First-principles data

- Cu2 Fe4 Ni5 Pt1 (I4/mmm): GAM (remark: doubtful: it includes the strain energy of another functional's geometry) excess enthalpy over a mechanical mixture of P4/mmm Fe2Ni3Cu and P4/mmm Fe2Pt3Cu 1.882 meV per atom
- B1 La2 Pd6 (P-3m1): SevenNet-0 (machine-learned potential) ΔH_f -0.72 eV per atom
- Ba1 Ge2 Y1 Zn2 (P-3m1), (11-20) face, 8.5 Å film: HSE06 theoretical bandgap 0.00 eV
- Co2 Ge1 Ni2 Si3 (Fmm2), (110) face, 8.8 Å film: HSE06 (remark: doubtful: it includes the strain energy of another functional's geometry) surface energy γ 1.07 J m-2
- Ca3 Si4 Zn2 (C2/m), (010) face, 4.1 Å film: SOGGA mean density of states in a window of roughly ±0.2 eV centred on E_F 0.651 states/eV per atom
- C1 Se1 Ti1 Zr1 (P63mc), neutral titanium self-interstitial, 32-atom cell: r²SCAN mean density of states in a window of roughly ±0.4 eV centred on E_F 0.371 states/eV per atom
- Ba2Ga3Al4Ge (P-4m2): HSE06 V/N 22.8 Å³ per atom
- Al1 Cu4 Y5 (P4/mmm), (101) face, 10.1 Å film: r²SCAN (remark: doubtful) mean density of states in a window of roughly ±0.2 eV centred on E_F 0.796 states/eV per atom
- As1 Hf1 (R3m), neutral arsenic vacancy (site 2 of 2), 28-atom cell: r²SCAN average outward displacement of the defect's nearest neighbors -0.098 Å, greatest distance moved by any host atom 0.151 Å
- Al6 Ge5 (R-3c), magnesium-for-aluminum substitution, 1 in 24: r²SCAN lattice constant a 11.48 Å, lattice parameter c 11.72 Å, average distance from the dopant site to its 5 nearest neighbors 2.735 Å, relative change in mean atomic volume 0.524 %
- Cd1 Mg1 O10 Zn8 (Cmmm): HSE06 V/N 10.2 Å³ per atom
- Mo3 S6 Se2 Ta1 (P-6m2), phosphorus-for-sulfur substitution (site 3 of 3), 1 in 18: PET-MAD-S 1.6 (machine-learned potential) (remark: doubtful: it includes the strain energy of another functional's geometry) substitution energy 1.38 eV
- Mo5 N6 W1 (R32), neutral tungsten vacancy, 48-atom cell: r²SCAN average outward displacement of the defect's nearest neighbors 0.079 Å, greatest distance moved by any host atom 0.132 Å
- Ge2 Pd1 Ru1 Sr1 (I-4m2), (100) face, 8.4 Å film: r2SCAN+SOC mean density of states in a window of roughly ±0.2 eV centred on E_F 0.421 states/eV per atom
- Ba1 In2 Te4 (I422), neutral tellurium vacancy, 28-atom cell, from the pure elements: r2SCAN+D3(BJ)-ATM energy of formation 2.05 eV
- Os1 Ru1 Zr8 (P-1): r²SCAN average distance d_avg from Os to the 8 nearest atoms 2.825 Å
- Mg2C3 (C2/m): HSE06 V/N 10.8 Å³ per atom
- Ag5 Br2 F3 (C2/m), (100) face, 15.4 Å film: PBEsol theoretical bandgap 0.00 eV
- Ga3 Ge2 Pt1 Sc2 Y1 (Amm2), (010) face, 17.8 Å film: r²SCAN mean distance to the closest neighbouring atom 2.660 Å, distance between the top and bottom atomic planes of the slab 16.40 Å, closest atom–atom distance 2.552 Å
- Sc2Bi2Se4TeS (C2/m): r2SCAN+rVV10 theoretical bandgap 1.06 eV
- Ag4 Au1 In1 (Cmmm): LDA (remark: doubtful: it includes the strain energy of another functional's geometry) ΔH_f -0.06 eV per atom
- KHgS (C2/m), (001) surface, 14.2 Å film: optB88-vdW theoretical bandgap 1.06 eV
- chalcopyrite magnesium silicon phosphide (I-42d): DD-PBE0 theoretical max. energy gap near E_F 2.022 eV, theoretical HOMO-LUMO gap 2.022 eV [measured: band gap = 2.03 eV (chalcopyrite, 298 K, pseudodirect, E perpendicular to c, photoconductivity)]
- Ag1 Au1 Te1 (C2/m), sulfur-for-tellurium substitution, 12.5% S: HSE06 mean density of states in a window of roughly ±0.4 eV centred on E_F 0.137 states/eV per atom
- stannite-type Cu2HgSnTe4, vanadium-for-copper substitution, 1 in 8: r2SCAN+D3(BJ)-ATM (remark: doubtful: the moment doesn't fit the electron count, so bands are partly filled on this k-mesh) net spin magnetization integrated over the cell 3.491 μ_B, highest spin moment of any atom 2.670 μ_B
- Ba1 Cu1 Sr2 (R-3m), (11-20) face, 8.7 Å film: r2SCAN+SOC workfunction 2.44 eV
- CaAuBi (F-43m), (110) surface, 4.8 Å film: HSE06 E_vac − E_CBM 3.07 eV
- Bi1 Rh4 Sb3 Sr2 (C222), arsenic-for-antimony substitution (5-fold site), 1 in 9: PBEsol lattice constant a 6.544 Å, b 6.331 Å, lattice parameter c 10.53 Å, average distance from the dopant site to its 5 nearest neighbors 2.467 Å, relative change in mean atomic volume -1.226 %
- Ag1 Br3 Rb1 (I4/m): HSE06 mean density of states in a window of roughly ±0.4 eV centred on E_F 0.189 states/eV per atom
- Al3 Ga1 Y2 Zn4 (P-4m2): r2SCAN-L mean density of states in a window of roughly ±0.4 eV centred on E_F 0.246 states/eV per atom
- Y2Ga3Al3 (R-3m), (0001) surface, 9.3 Å film: r²SCAN surface energy γ 1.07 J m-2
- Sc4AsTe3 (I4/mmm): r2SCAN+SOC mean density of states in a window of roughly ±0.4 eV centred on E_F 0.583 states/eV per atom